{"formula": "Ba₄Li₃AgCu₄As₈", "sg": "I-42m", "xc": "r²SCAN+SOC", "remark": "doubtful: it includes the strain energy of another functional's geometry", "formation energy [eV/atom]": -0.8}
{"formula": "FeNb2O6", "sg": "C2/m", "case": "(001) surface, 6.0 Å film", "xc": "HISS", "net spin moment [Bohr magnetons per atom]": 0.4}